With r2SCAN+rVV10, we obtain for NeHg₂Cl₄ (#82) a ρ of 5.04 g/cm^3, a signed distance to the hull of all other phases (positive above) of 92 meV/atom and a cohesive energy per atom of 1.60 eV atom⁻¹.

Calculations on MoMg₂O₄ (#65) with r2SCAN+U yield a ρ of 4.37 g/cm^3.